Simulation summary

LAK on r2SCAN geometries gives a Ga atom (bonded to 4 O; 3.03 Å from the defect) at interstitial H (charge -1; as a hydroxyl; nearest metals In at 2.4 Å, In at 2.4 Å, In at 2.5 Å, In at 2.9 Å and Ga at 3.0 Å) in amorphous phase of In-Ga-Zn-O with 4:1:1 cation stoichiometry (remark: such values missed their lab check; a learned potential made the glass; metals trap two of the electrons, and in HSE06 such forms are almost never as stable as charge +1; includes a lasting rearrangement of the glass) a ⁷¹Ga quadrupole coupling C_Q (eQV_zz/h) of 6.0 MHz.

HSE06-D3(BJ)//r2SCAN+rVV10 gives the reaction OH* + MeSO3H → O3SMe* + H2O (surface group's replacement) on La2O3 (0001) (hexagonal, hydroxylated, 10.0 OH/nm²) (1.20 nm² surface cell) (remark: not checked against measurements; the product isn't quite the equation's) a reaction energy from separated reactants to separated products of -1.85 eV, a reaction energy to the adsorbed product state, referenced to the separated reactants, before desorption of -2.03 eV and an energy of desorption of the gaseous product of 0.18 eV.

rev-vdW-DF2 predicts that the surface reaction H2O(ads) + O(ads) → 2 OH(ads) on Co(0001) has a breaking O-H bond distance at the TS of 1.42 Å, a H-O bond length in the transition state (forming bond) of 1.09 Å, a TS imaginary mode frequency with a frozen slab (absolute value) of 370 cm⁻¹, a q_ads(TS), net Bader charge of -1.06 e and a zero-point energy correction to the forward activation energy of -0.10 eV.

DFT (LDA) predicts that wurtzite AlN alloyed with Lu at 8.33% of the cation sites ((0001) film, biaxial strain ε = 0%, one quasi-random cation arrangement in an Al44Lu4N48 cell) (remark: not checked against measurements) has a static dielectric constant perpendicular to c at fixed strain of 8.50 and a low-frequency dielectric constant for E ∥ c, clamped cell of 10.33.

rev-vdW-DF2//r2SCAN+rVV10 predicts that the reaction Mo(NtBu)2(NMe2)2 → Mo(NtBu)2(NMe2)* + NMe2* (Mo(NtBu)2(NMe2)2 = bis(tert-butylimido)bis(dimethylamido)molybdenum) at a full inhibitor layer of bis(dimethylamino)dimethylsilane (bound by SiMe2(NMe2)2 → SiC4H12N* + C2H6N*; 1.1 per nm²) on bare TiN(100) (1.78 nm² cell) (remark: not checked against measurements; a product has no bond to the surface, and might desorb) has a ΔE, separated reactants → adsorbed products of 0.22 eV.

B2GP-PLYP-D3(BJ)//ωB97X-D3(BJ) predicts that gaseous C6F12O (name: perfluoro(2-methyl-3-pentanone)) has a vertical IP of 11.84 eV, an adiabatic ionization potential of 11.20 eV and an AEA of 1.65 eV.

LAK on r2SCAN geometries predicts that an O atom (bonded to 3 In and 1 Zn; to 2 In and 2 Zn without the defect; 2.68 Å from the defect) at an O vacancy holding one H (charge -1; as H on metal; the missing O was bonded to 2 In and 1 Zn; nearest metals In at 1.6 Å, In at 1.8 Å, Zn at 2.3 Å, In at 3.2 Å and In at 3.3 Å) in amorphous In-Zn oxide (In:Zn = 1:1) (remark: such values missed their lab check; a learned potential made the glass; the structure isn't a minimum in HSE06; it may ionize in a larger cell; metals trap two of the electrons, and in HSE06 such forms are almost never as stable as charge +1) has a C_Q(¹⁷O) of 2.33 MHz.

RPBE//rev-vdW-DF2 gives the reaction Al(CH3)2BrCl* → Al(CH3)2Cl* + Br* on Al/Sc-terminated Al3Sc(111) an ETS − EIS, with the adsorbed reactant as initial state of 0.16 eV.

PBEsol + Boltzmann transport gives Ti2InC MAX phase (remark: the same calculation in r2SCAN missed its lab check) an a-axis phonon-limited resistivity at 373 K of 11.1 μΩ·cm, a c-axis phonon-limited resistivity at 373 K of 52.2 μΩ·cm and an orientationally averaged phonon-limited resistivity at 373 K of 15.1 μΩ·cm.

DFT (r2SCAN) gives an O atom (bonded to 1 In and 2 Ga at 1.83 to 2.30 Å) in low-density amorphous structure of InGaZnO4 at 5.53 grams per cubic centimetre (pristine, quenched model 6) (remark: such values missed their lab check; a learned potential made the glass) a C_Q(¹⁷O) of -4.57 MHz and an asymmetry ηQ of the quadrupole coupling tensor of 0.74.

r2SCAN+rVV10 predicts that the reaction AlMe3 → C3H8Al* + H* (by C-H scission; AlMe3 = trimethylaluminium) at a full inhibitor layer of (dimethylamino)trimethylsilane (bound by SiMe3(NMe2) → SiC5H14N* + ½ H2; 2.0 per nm²) on clean tungsten (110) surface (1.48 nm² supercell) (remark: not checked against measurements; other bonds change too; the top may be a constrained point on the way into the layer) has a transition-state level, with the zero of energy at the separated reactants of -0.24 eV and a shift of the transition-state energy by the inhibitor, inhibited less uninhibited surface, each at its best site of 1.57 eV.

transition-state theory on rev-vdW-DF2//r2SCAN+rVV10 gives MoCl5 adsorbed on a full inhibitor layer of aniline (bound by aniline + OH* → C6H6N* + H2O; 4.5 per nm²) on a-Al2O3 (7.2 OH/nm²) (1.11 nm² slab cell, gas phase at 10 Pa) (remark: not checked against measurements; one patch of a glass that a learned potential made; the slab has a lower form; with estimated vibrations) a log10 θ_mol,eq (fractional, non-reactive) at 400 °C of -9.3.

ωB97M-V//ωB97X-D3(BJ) gives the gas-phase dissociative electron attachment e⁻ + Si(OH)2(OMe)2 → Si(OH)2(OMe) + OCH3⁻ (remark: not checked against measurements) a thermochemical onset at 0 K of 3.87 eV.

r2SCAN-D4//ωB97X-D3(BJ) predicts that the gas-phase dissociative ionization e⁻ + Ag(MeCp) → Ag⁺ + MeCp + 2 e⁻ (remark: not checked against measurements) has a thermochemical onset at 0 K of 9.16 eV.

RPBE on rescaled r2SCAN geometries predicts that an isolated [100] nanowire with a diameter of 0.79 nm, made of titanium trialuminide (I4/mmm, #139) (D022 structure, 12 atoms per repeat, as Al9Ti3, 300 K, current along the wire) (remark: not checked against measurements; very sensitive to the Fermi level) has a Sharvin conductance of 1.60 G₀, a ballistic conductance per unit cross-sectional area of 0.246 ×10¹⁵ S/m², a (G_bal/A)/(G_bal/A)_bulk of 0.459, a bulk-normalized conductivity (CRTA, same τ as bulk) of 0.175 and a percentage of ballistic conductance carried by majority-spin electrons of 50 %.

optB88-vdW//rev-vdW-DF2 gives the CH3 adsorbate on a Sc/Si-terminated ScSi(010) slab (bulk axes c < a < b) (remark: the same calculation in rev-vdW-DF2 missed its lab check; the program warned about an electronic state) an adsorption energy, with more negative values meaning stronger binding of -2.34 eV and a formation energy (reference species: CH4(g), H2(g)) of 0.08 eV.

DFT (r2SCAN) gives Si at the Σ9 (221)[1-10] symmetric tilt grain boundary in fcc Rh (one solute atom per 0.87 nm²) (remark: not checked against measurements; the host has moments that may be an artifact) an E_seg^FS (substitutional site in bulk Rh → most stable site on either fracture surface, negative = bound) of -0.97 eV.

DFT (r2SCAN) predicts that the bcc Ta(110) / fcc Rh(111) junction (listed from the bottom up, matched at 9:11 surface cells, strained by up to 0.3%, each crystal's close-packed rows turned from the last one's by 5°) (remark: this method missed its lab check; an idealized interface; it has moments that may be an artifact) has a work of adhesion between lower tantalum and upper rhodium of 5.59 J/m^2.

DD-r2SCAN predicts that nickel at the gallium position in zinc-blende gallium monoarsenide (F-43m, #216) (total magnetic moment 3 μB for q = 0 and 2 μB for q = -1) (remark: such values missed their lab check) has a reorganisation energy λ for q = 0, starting at the q = -1 equilibrium geometry of 0.13 eV, a Huang–Rhys factor S for relaxation in charge state 0 from the geometry of charge state -1 of 9.3, an effective vibrational energy ħΩ of the charge 0 state along the 0/-1 configuration coordinate of 13 meV, a reorganisation energy λ for q = -1, starting at the q = 0 equilibrium geometry of 0.14 eV, a Huang–Rhys factor S for relaxation in charge state -1 from the geometry of charge state 0 of 9.6 and an effective vibrational energy ħΩ of the charge -1 state along the 0/-1 configuration coordinate of 14 meV.

B2GP-PLYP-D3(BJ)//ωB97X-D3(BJ) gives the gas-phase dissociative ionization e⁻ + BCl(OiPr) → BCl + OiPr⁺ (rearranged) + 2 e⁻ (remark: not checked against measurements) a thermochemical onset at 0 K of 9.95 eV.

transition-state theory on r2SCAN+rVV10 gives the reaction O-H* + MoCl5 → O-MoCl4* + HCl at a full inhibitor layer of acetic acid (bound by AcOH + OH* → C2H3O2* + H2O; 0.7 per nm²) on methylated amorphous SiO2 (a model of SiOCH), with 2.8 Si-CH3 and 1.4 OH per nm² (1.45 nm² cell, gas at 10 Pa) (remark: not checked against measurements; one patch of a glass that a learned potential made; the slab may have a lower form; with estimated vibrations) a log10(ν / s⁻¹) of the reaction out of the adsorbed state at 400 °C of 11.8 and a log10 of the first-order rate constant for reaction of the adsorbed species, in s⁻¹, at 400 °C of -3.1.

RPBE//rev-vdW-DF2 gives CH3CH2C(a) → CH3CHC(a) + H(a) on the Ru(10-15) facet an ETS − EIS, with the adsorbed reactant as initial state of 0.29 eV.

HSE06-D3(BJ)//r2SCAN+rVV10 with a CCSD(T) cluster correction gives the etch step (*Si)SiF3 + HCl(g) → *SiH + SiClF3(g) (HCl breaking the last Si-Si back bond; once the site has reacted with 2 F2) on (2×1)-reconstructed Si(100) surface with each dimer atom capped by a single F (1.18 nm² surface cell) (remark: not checked against measurements) a binding energy of the reactant to the surface (negative if bound) of -0.13 eV.

collision-limit rate theory on ωB97M-V//ωB97X-D3(BJ) predicts that the gas-phase protolysis RhCl(CO)2 + (CH3)3CNH2 → Rh((CH3)3CNH)(CO)2 + HCl (remark: this method missed its lab check on rates; no saddle was found, and the real rate may be far lower; the pair may be trapped as a complex) has a log10 of an upper limit on the rate constant (cm³ molecule⁻¹ s⁻¹) at 100 °C in the high-pressure limit of -21.6, a log10 of an upper limit on the rate constant (cm³ molecule⁻¹ s⁻¹) at 200 °C in the high-pressure limit of -19.4, a log10 of an upper limit on the rate constant (cm³ molecule⁻¹ s⁻¹) at 300 °C in the high-pressure limit of -17.9 and a log10 of an upper limit on the rate constant (cm³ molecule⁻¹ s⁻¹) at 400 °C in the high-pressure limit of -16.9.